compound  symmetry  system  theory  result
La10In3Sb3  P-62m  121Sb Mössbauer spectrum  r²SCAN  Sb Mössbauer shift δ (w.r.t. InSb) 1.24 mm/s; quadrupole coupling eQV_zz at the Sb site 2.81 mm/s; principal EFG component Vzz at the Sb site -6.41 ×10²¹ V/m²
La6Co13Sb  #140  121Sb Mössbauer spectrum  r²SCAN  Sb Mössbauer shift δ (w.r.t. InSb) 1.47 mm/s; quadrupole coupling eQV_zz at the Sb site 0.12 mm/s; principal EFG component Vzz at the Sb site -0.28 ×10²¹ V/m²; quadrupole asymmetry parameter for antimony 0.00
KCuSbI6  C2  121Sb Mössbauer spectrum  r²SCAN+rVV10  Sb Mössbauer shift δ (w.r.t. InSb) -5.22 mm/s; quadrupole coupling eQV_zz at the Sb site -1.35 mm/s; principal EFG component Vzz at the Sb site 3.09 ×10²¹ V/m²; quadrupole asymmetry parameter for antimony 0.29
Au2Bi2Sb  #166  121Sb Mössbauer spectrum  r²SCAN+rVV10  Sb Mössbauer shift δ (w.r.t. InSb) -1.71 mm/s; quadrupole coupling eQV_zz at the Sb site -1.25 mm/s; principal EFG component Vzz at the Sb site 2.86 ×10²¹ V/m²; quadrupole asymmetry parameter for antimony 0.00
Ca2BiSb2  #127  121Sb Mössbauer spectrum  r²SCAN+rVV10  Sb Mössbauer shift δ (w.r.t. InSb) -0.05 mm/s; quadrupole coupling eQV_zz at the Sb site -9.54 mm/s; principal EFG component Vzz at the Sb site 21.8 ×10²¹ V/m²; quadrupole asymmetry parameter for antimony 0.21
RbSbBr6  #15  121Sb Mössbauer spectrum  r²SCAN+rVV10  Sb Mössbauer shift δ (w.r.t. InSb) 2.57 mm/s; quadrupole coupling eQV_zz at the Sb site -0.83 mm/s; principal EFG component Vzz at the Sb site 1.89 ×10²¹ V/m²; quadrupole asymmetry parameter for antimony 0.36
MnSbO4  #60  121Sb Mössbauer spectrum  r²SCAN  Sb Mössbauer shift δ (w.r.t. InSb) 7.97 mm/s; quadrupole coupling eQV_zz at the Sb site 4.13 mm/s; principal EFG component Vzz at the Sb site -9.43 ×10²¹ V/m²; quadrupole asymmetry parameter for antimony 0.10
ScNi2Sb  P63/mmc  121Sb Mössbauer spectrum  r²SCAN  Sb Mössbauer shift δ (w.r.t. InSb) 2.83 mm/s; quadrupole coupling eQV_zz at the Sb site -5.34 mm/s; principal EFG component Vzz at the Sb site 12.2 ×10²¹ V/m²; quadrupole asymmetry parameter for antimony 0.00
Nb2Rh2GaSb  #122  121Sb Mössbauer spectrum  r²SCAN  Sb Mössbauer shift δ (w.r.t. InSb) 2.69 mm/s; quadrupole coupling eQV_zz at the Sb site -0.75 mm/s; principal EFG component Vzz at the Sb site 1.72 ×10²¹ V/m²; quadrupole asymmetry parameter for antimony 0.00
Co2SbTe3  #6  121Sb Mössbauer spectrum  r²SCAN  Sb Mössbauer shift δ (w.r.t. InSb) -1.09 mm/s; quadrupole coupling eQV_zz at the Sb site -12.83 mm/s; principal EFG component Vzz at the Sb site 29.3 ×10²¹ V/m²; quadrupole asymmetry parameter for antimony 0.08
Ti2SbSe2  R-3m  121Sb Mössbauer spectrum  r²SCAN+rVV10  Sb Mössbauer shift δ (w.r.t. InSb) 0.91 mm/s; quadrupole coupling eQV_zz at the Sb site 6.51 mm/s; principal EFG component Vzz at the Sb site -14.9 ×10²¹ V/m²; quadrupole asymmetry parameter for antimony 0.00
BaRh4Sb2O12  I4/m  121Sb Mössbauer spectrum  r²SCAN  Sb Mössbauer shift δ (w.r.t. InSb) 5.76 mm/s; quadrupole coupling eQV_zz at the Sb site -3.08 mm/s; principal EFG component Vzz at the Sb site 7.03 ×10²¹ V/m²; quadrupole asymmetry parameter for antimony 0.21
HfZr2Ni4Bi2Sb2  #121  121Sb Mössbauer spectrum  r²SCAN  Sb Mössbauer shift δ (w.r.t. InSb) 2.18 mm/s; quadrupole coupling eQV_zz at the Sb site 2.65 mm/s; principal EFG component Vzz at the Sb site -6.05 ×10²¹ V/m²; quadrupole asymmetry parameter for antimony 0.83
PtSbSe4  #12  121Sb Mössbauer spectrum  r²SCAN+rVV10  Sb Mössbauer shift δ (w.r.t. InSb) -3.88 mm/s; quadrupole coupling eQV_zz at the Sb site -2.42 mm/s; principal EFG component Vzz at the Sb site 5.52 ×10²¹ V/m²; quadrupole asymmetry parameter for antimony 0.41
Y2CuSb  #38  121Sb Mössbauer spectrum  r²SCAN  Sb Mössbauer shift δ (w.r.t. InSb) 1.91 mm/s; quadrupole coupling eQV_zz at the Sb site 3.33 mm/s; principal EFG component Vzz at the Sb site -7.59 ×10²¹ V/m²; quadrupole asymmetry parameter for antimony 0.34
LaHfSb  #139  121Sb Mössbauer spectrum  r²SCAN+rVV10  Sb Mössbauer shift δ (w.r.t. InSb) 1.82 mm/s; quadrupole coupling eQV_zz at the Sb site -0.97 mm/s; principal EFG component Vzz at the Sb site 2.21 ×10²¹ V/m²; quadrupole asymmetry parameter for antimony 0.00
La6Ag5Sb  #71  121Sb Mössbauer spectrum  r²SCAN  Sb Mössbauer shift δ (w.r.t. InSb) 1.07 mm/s; quadrupole coupling eQV_zz at the Sb site 0.81 mm/s; principal EFG component Vzz at the Sb site -1.85 ×10²¹ V/m²; quadrupole asymmetry parameter for antimony 0.11
PrSbO4  #14  121Sb Mössbauer spectrum  r²SCAN  Sb Mössbauer shift δ (w.r.t. InSb) 7.97 mm/s; quadrupole coupling eQV_zz at the Sb site 2.04 mm/s; principal EFG component Vzz at the Sb site -4.65 ×10²¹ V/m²; quadrupole asymmetry parameter for antimony 0.83
BeSnSb2  #122  121Sb Mössbauer spectrum  r²SCAN+rVV10  Sb Mössbauer shift δ (w.r.t. InSb) 0.32 mm/s; quadrupole coupling eQV_zz at the Sb site 13.50 mm/s; principal EFG component Vzz at the Sb site -30.8 ×10²¹ V/m²; quadrupole asymmetry parameter for antimony 0.51
SrHfSb2  #166  121Sb Mössbauer spectrum  r²SCAN+rVV10  Sb Mössbauer shift δ (w.r.t. InSb) 1.30 mm/s; quadrupole coupling eQV_zz at the Sb site 1.37 mm/s; principal EFG component Vzz at the Sb site -3.13 ×10²¹ V/m²; quadrupole asymmetry parameter for antimony 0.00
SrMg2BiSb  #156  121Sb Mössbauer spectrum  r²SCAN+rVV10  Sb Mössbauer shift δ (w.r.t. InSb) 1.54 mm/s; quadrupole coupling eQV_zz at the Sb site 0.39 mm/s; principal EFG component Vzz at the Sb site -0.89 ×10²¹ V/m²; quadrupole asymmetry parameter for antimony 0.00
SbSF  #62  121Sb Mössbauer spectrum  r²SCAN+rVV10  Sb Mössbauer shift δ (w.r.t. InSb) -7.30 mm/s; quadrupole coupling eQV_zz at the Sb site 12.29 mm/s; principal EFG component Vzz at the Sb site -28.0 ×10²¹ V/m²; quadrupole asymmetry parameter for antimony 0.04
Ho5Sb3  #193  121Sb Mössbauer spectrum  r²SCAN+rVV10  Sb Mössbauer shift δ (w.r.t. InSb) 1.72 mm/s; quadrupole coupling eQV_zz at the Sb site -2.92 mm/s; principal EFG component Vzz at the Sb site 6.65 ×10²¹ V/m²; quadrupole asymmetry parameter for antimony 0.22
La10Ga3Sb3  #189  121Sb Mössbauer spectrum  r²SCAN  Sb Mössbauer shift δ (w.r.t. InSb) 1.26 mm/s; quadrupole coupling eQV_zz at the Sb site -3.33 mm/s; principal EFG component Vzz at the Sb site 7.59 ×10²¹ V/m²; quadrupole asymmetry parameter for antimony 0.31